Simulation summary

At the HSE06-D3(BJ)//r2SCAN+rVV10 level, the reaction O-H* + HfCp2Me2 → O-Hf(C5H5)Me2* + CpH (HfCp2Me2 = bis(cyclopentadienyl)dimethylhafnium) on amorphous TiO2 with 4.1 OH per 100 Å² of surface (cell footprint 1.46 nm²) (remark: r2SCAN+rVV10 missed its lab check on barriers; one patch of a glass that a learned potential made) shows an Ea from the adsorbed state of 1.23 eV and a transition-state energy relative to the separated reactants of -0.13 eV.

At the HSE06-D3(BJ)//r2SCAN+rVV10 level, the etch step (*Ge)2(*GeH)Si(OH) + HF(g) + H2O(g) → (*Ge)2(*GeH)SiF + H2O(g) + H2O(g) (HF replacing OH, with H2O as the proton's relay) on dimer-reconstructed (100) face of Si0.5Ge0.5 with OH bound to each dimer's silicon atom and H to its germanium partner, alternating sides along the row (at the Si atom initially bonded to one O (1.66 Å) and three Ge (2.39, 2.39, 2.46 Å), 1.66 Å bond cleaved, 1.22 nm² surface cell) (remark: its k-points omit Γ, so the gap may be too wide; one random arrangement of the alloy; the saddle covers only part of the step) shows a computed HOMO–LUMO gap of the thin slab at the transition state, including surface states of 1.83 eV.

According to CCSD(T)//ωB97X-D3(BJ), the gas-phase dissociative electron attachment e⁻ + MoEt → Mo⁻ + C2H5 (remark: not checked against measurements) has a thermodynamic energy threshold E_thr at 0 K of 1.15 eV.

At the RPBE//rev-vdW-DF2 level, SiH2CH3(ads) on IrSi(011) (b < a < c setting) with outermost Si layer (remark: the same calculation in rev-vdW-DF2 missed its lab check) shows a formation energy relative to CH4(g), SiH4(g) and H2(g) of -0.58 eV.

According to r2SCAN meta-GGA, Al (space group Fm-3m) (in tension along [221], other stresses relaxed) has a small-strain Young's modulus of 121 GPa.

According to DD-RSH-CAM, a palladium interstitial in alpha-Si3N4 (remark: a lower state may be missing; less sure for a partly filled d or f shell; this method missed its lab check) has a (2+/1+) double donor level above the valence band of 0.77 eV, a (2+/1+) double donor level below the conduction band of 6.48 eV, a (1+/0) donor level above the valence band of 2.96 eV, a (1+/0) donor level below the conduction band of 4.30 eV, a (0/2-) transition level above the valence band of 6.15 eV and a (0/2-) transition level below the conduction band of 1.10 eV.

According to LAK on r2SCAN geometries, an O atom (bonded to 3 Ga; 2.82 Å from the defect) (the higher in coupling of 2 such) at an O vacancy (charge 0; the missing O was bonded to 3 Ga; nearest metals Ga at 1.4 Å, Ga at 1.6 Å, Ga at 2.1 Å, Ga at 3.0 Å and Ga at 3.4 Å) in Ga2O3 in the amorphous phase (remark: such values missed their lab check; a learned potential made the glass) has a ¹⁷O quadrupole coupling constant (C_Q) of 5.46 MHz.

According to LAK + Boltzmann transport with a constant mean free path, hexagonal Mo-Ir compound MoIr3 (space group P6_3/mmc) (structure optimized with r2SCAN) (remark: the same calculation in r2SCAN missed its lab check; a component's sign depends on the scattering that is assumed) has an ordinary Hall effect (OHE) coefficient in a weak a-axis magnetic field at 295 K (negative for electrons) of -0.406 ×10⁻¹⁰ m³/C, a low-field ordinary Hall coefficient RH at 295 K for B ∥ c of 1.87 ×10⁻¹⁰ m³/C and a 295 K ordinary Hall coeff. (low field, avg. over directions, − for electrons, + for holes) of 0.354 ×10⁻¹⁰ m³/C.

According to GGA-PBEsol, a sodium interstitial in cubic Y2O3 (space group Ia-3) (at the energy minimum of the migration path) (remark: a rival form or path lies close; not checked against measurements) has an Ω_rel for q = +1 with EF at the valence-band maximum of 7.0 Å³ and a relaxation volume ΔV_rel of the +1 charge state, Fermi energy at the conduction band edge of 11.1 Å³.

At the rev-vdW-DF2 level, the reaction Ru(C6H6)(chd)* → Ru(cyclo[CH2CHCHCHCHCH])(C6H6)* + H* on Ru(0001) precovered with 3.8 NH per nm² (1.59 nm² cell, chd: 1,3-cyclohexadiene) (remark: this method missed its lab check on clean surfaces' barriers) shows an activation energy from the adsorbed reactant of 1.18 eV and a ΔETS relative to the clean surface (gas-phase reference for both) of 0.55 eV.

According to PBE0-D3(BJ)//ωB97X-D3(BJ), the gas-phase dissociation Ru(CO)4(PMe3) → Ru(CO)3(PMe3) + CO (remark: not checked against measurements) has a bond strength (BDE, 0 K) of 1.61 eV.

At the r2SCAN+rVV10//rev-vdW-DF2 level, the elementary step TiF3* → TiF2* + F* on the Al-terminated (110) surface of γ-TiAl (remark: the same calculation in rev-vdW-DF2 missed its lab check; the energy of spin polarization is rev-vdW-DF2's; the slab's lower magnetic state isn't used) shows an activation energy from the adsorbed reactant of 0.88 eV.